Simulation summary

Compound  Space group  Functional  Electron effective mass [m_e]
KTlReBr$_6$  P$\bar{3}$1c, no. 163  r2SCAN+rVV10  7.30
BaSr$_2$SnO$_5$  Immm, no. 71  r²SCAN  0.40
Ca$_4$Mn$_2$O$_7$  Cmce, no. 64  r2SCAN+U  26.00
ScZrMoO$_6$  P4$_2$nm, no. 102  r2SCAN+U  4.50
FrBa$_2$Cr$_2$F$_{11}$  I4/mmm, no. 139  r2SCAN+U  5.30
C$_{11}$H$_{14}$N$_2$O$_7$S  P2$_1$, no. 4  r2SCAN+rVV10  25.00
LiCeOTe  P4/nmm  r²SCAN  6.20
La$_2$AlCrO$_6$  C2/m, no. 12  r2SCAN+U  0.93
Hg$_3$SiTe$_2$F$_6$  C2/m, no. 12  r2SCAN+rVV10  0.41
C$_{13}$H$_8$Cu$_2$N$_2$O$_5$  C2/c, no. 15  r2SCAN+rVV10  6.30
HgNpGe$_2$O$_8$  C2/m, no. 12  r²SCAN  12.00
YGaSe$_2$  R$\bar{3}$m, no. 166  r2SCAN+rVV10  0.56
Rb2MgPu3O12  R-3m  r²SCAN  25.00
Sr$_2$YRuO$_6$  P2$_1$/c, no. 14  r²SCAN  1.00
Ca$_2$B$_2$O$_5$  P2$_1$/c, no. 14  r²SCAN  0.54
KTlF$_4$  P3$_1$, no. 144  r²SCAN  0.59
Li$_2$AgThCl$_8$  P$\bar{1}$, no. 2  r2SCAN+rVV10  9.20
C$_{12}$H$_{24}$MgO$_2$  P$\bar{1}$, no. 2  r2SCAN+rVV10  3.30
Rb$_4$GeSiO$_6$  Cm, no. 8  r²SCAN  0.46
C$_6$H$_4$B$_2$O$_4$  Pbca, no. 61  r2SCAN+rVV10  8.50
C$_{14}$H$_{10}$CdN$_{12}$S$_2$  P2$_1$/c, no. 14  r2SCAN+rVV10  15.00
LiTiO2  Fddd  r2SCAN+U  0.77
Ag$_2$PbNpCl$_8$  P$\bar{1}$, no. 2  r2SCAN+rVV10  48.00
NaGeWO5  C2/c  r2SCAN+U  2.20